Computed values

bare (111)-oriented copper surface, surface Cu atom (bonded to H and 9 Cu; level with the adsorbate-free surface's top heavy atom; one of 2 alike) beside reacted AlH3(NMe3) (split into C3H11AlN (on Cu) and H (on Cu)), coverage 1.14 per nm²; r²SCAN+rVV10 (remark: other products may be lower); Cu–H bond length: 1.78 Å; minimum bond distance r_min(Cu–Cu): 2.48 Å; maximum Cu–Cu bond length: 2.59 Å